Calculated properties

- Al₂NiRh (P4/mmm), pressurized to 12 GPa: DFT-LDA average DOS within approximately ±0.2 eV of the Fermi level 0.385 states/eV per atom
- Al₅PtW₂ (P4/mmm): DFT (PBE) average DOS within approximately ±0.2 eV of the Fermi level 0.529 states/eV per atom